Computed values

K2YBiTe4 in P2/m | r2SCAN+rVV10 | distance to the next valence band: 0.00 eV
La2Ni3 in Cmce | r2SCAN | colour CIELAB (L*): 81 | colour CIELAB (a*): 1 | colour CIELAB (b*): 3 | colour CIELAB (C*): 3
Li8Ta2O9 in P-1 | r2SCAN | elastic constant (C45): -2.5 GPa | elastic constant (C46): 0.5 GPa | elastic constant (C56): 1.0 GPa
Zr5Al4 in P63/mcm | r2SCAN | nearest neighbours (Zr–Al): 2.85 Å | nearest neighbours (Zr–Zr): 2.90 Å
Ba2CuZn2 in C2/m | r2SCAN | nearest neighbours (Cu–Zn): 2.55 Å | nearest neighbours (Ba–Zn): 3.32 Å | nearest neighbours (Ba–Cu): 3.41 Å
Cs4PuO5 in I4 | r2SCAN+rVV10 shifted to the HSE06 gap | onset of direct absorption at 1 per μm: 4.02 eV | theoretical onset above band gap: 0.91 eV | onset of direct absorption at 10 per μm: 4.26 eV | direct absorption at 589 nm: 0.00 per μm | efficiency of an ideal solar cell 0.5 μm thick by direct absorption: 0.4 %
La12Co6Bi in Im-3 | r2SCAN | mean Bader basin volume (La): 28.5 Å³ | mean Bader basin volume (Co): 22.8 Å³ | mean Bader basin volume (Bi): 50.2 Å³
YCo2RuC in P4/mmm | r2SCAN | electrons per atom (filled shells, Y 4d): 2.2 | band centre from the Fermi level (filled shells, Y 4d): -2.88 eV | electrons per atom (filled shells, Co 3d): 7.8 | band centre from the Fermi level (filled shells, Co 3d): -2.27 eV | electrons per atom (filled shells, Ru 4d): 7.2 | band centre from the Fermi level (filled shells, Ru 4d): -2.76 eV